| crystal | symmetry | system | theory | result | experiment |
|---|---|---|---|---|---|
| hexagonal MgRh3B | P63/mmc | - | DFT (r2SCAN) | unit cell dimension a 5.621 Å; lattice parameter c 4.834 Å; crystal density 8.632 g/cm^3; mean NN distance 2.217 Å | - |
| trigonal Hf2SnSSe5 | P3m1 | - | r2SCAN+rVV10 | unit cell dimension a 3.754 Å; lattice parameter c 18.55 Å; crystal density 6.620 g/cm^3; mean NN distance 2.654 Å | - |
| BaSn2O3 | C2/c | - | DFT (r2SCAN) | unit cell dimension a 5.691 Å; b 10.82 Å; lattice parameter c 8.150 Å; crystal density 5.594 g/cm^3; mean NN distance 2.163 Å; β (conventional cell) 90.76 ° | - |
| Zr2N2Te | P63/mmc | - | DFT (r2SCAN) | unit cell dimension a 3.705 Å; lattice parameter c 14.08 Å; crystal density 6.706 g/cm^3; mean NN distance 2.348 Å; shortest N–X distance (X in the first shell) 2.160 Å; maximum first-shell bond length around nitrogen 2.176 Å | - |
| hexagonal SrHOI | P63mc | - | DFT (r2SCAN) | unit cell dimension a 4.277 Å; lattice parameter c 11.51 Å; crystal density 4.216 g/cm^3; mean NN distance 1.895 Å; shortest O–X distance (X in the first shell) 0.968 Å; maximum first-shell bond length around oxygen 0.968 Å | - |
| monoclinic NaLiHg2I6 | Cm | - | DFT (r2SCAN) | unit cell dimension a 19.39 Å; b 4.564 Å; lattice parameter c 8.899 Å; crystal density 5.146 g/cm^3; mean NN distance 2.854 Å; β (conventional cell) 102.2 ° | - |
| In2Ga2STe3 | P3m1 | +3% biaxial strain in the (0001) plane | r2SCAN+D3(BJ) | unit cell dimension a 4.207 Å; lattice parameter c 16.67 Å; crystal density 5.094 g/cm^3; mean NN distance 2.639 Å; shortest Ga–X distance (X in the first shell) 2.435 Å; maximum first-shell bond length around gallium 2.707 Å | - |
| Na2YBiTe3Se | Pm | +1% biaxial strain in the (010) plane | DFT (r2SCAN) | unit cell dimension a 7.725 Å; b 4.343 Å; lattice parameter c 7.915 Å; crystal density 5.323 g/cm^3; mean NN distance 3.037 Å; shortest Bi–X distance (X in the first shell) 3.029 Å | - |
| SrPbTe2 | R-3m | - | DFT (r2SCAN) | unit cell dimension a 4.687 Å; lattice parameter c 23.04 Å; crystal density 6.250 g/cm^3; mean NN distance 3.307 Å | - |
| NaRhSSe | R3m | - | DFT (r2SCAN) | unit cell dimension a 3.675 Å; lattice parameter c 19.82 Å; crystal density 5.090 g/cm^3; mean NN distance 2.556 Å | - |
| wurtzite boron phosphide | - | - | DFT (r2SCAN) | unit cell dimension a 3.188 Å; lattice parameter c 5.290 Å; crystal density 2.981 g/cm^3; mean NN distance 1.957 Å; B–neighbour distance averaged over the 4 closest atoms 1.963 Å | BP (sphalerite, F-43m): density = 2.89 g/cm³ (300 K, pycnometry) |
| rutile-type iridium oxide | - | uniaxial [110] strain of -2% | DFT (r2SCAN) | unit cell dimension a 4.444 Å; lattice parameter c 3.181 Å; crystal density 11.85 g/cm^3; mean NN distance 1.947 Å; shortest Ir–X distance (X in the first shell) 1.928 Å; maximum first-shell bond length around iridium 1.999 Å | unstrained IrO2 (rutile, P42/mnm): a = 4.49, c = 3.14 Å; unstrained IrO2 (tetragonal, P42/mnm): density = 11.7 g/cm³ (298 K) |
| orthorhombic NbMoPt4 | Pmmm | - | DFT (r2SCAN) | unit cell dimension a 2.781 Å; b 3.966 Å; lattice parameter c 8.409 Å; crystal density 17.35 g/cm^3; mean NN distance 2.757 Å | - |
| hexagonal FeB (iron monoboride) | P-6m2 | (11-20) biaxial strain, ε = +0.75% | DFT (r2SCAN) | unit cell dimension a 2.643 Å; lattice parameter c 2.694 Å; crystal density 6.837 g/cm^3; mean NN distance 2.030 Å; shortest Fe–X distance (X in the first shell) 2.030 Å; maximum first-shell bond length around iron 2.035 Å | unstrained FeB (orthorhombic, Pnma): density = 6.7 g/cm³ |
| Ag2ZnSiS4 | Pmn21 | +1% biaxial strain in the (001) plane | DFT (r2SCAN) | unit cell dimension a 7.396 Å; b 7.115 Å; lattice parameter c 6.394 Å; crystal density 4.318 g/cm^3; mean NN distance 2.261 Å; shortest S–X distance (X in the first shell) 2.126 Å | unstrained Ag2ZnSiS4 (monoclinic, Pc): density = 4.366 g/cm³ (calculated from X-ray cell) |
| Mg2La2CuAgP4 | Cm | - | DFT (r2SCAN) | unit cell dimension a 15.73 Å; b 4.207 Å; lattice parameter c 7.290 Å; crystal density 4.829 g/cm^3; mean NN distance 2.603 Å; β (conventional cell) 117.6 ° | - |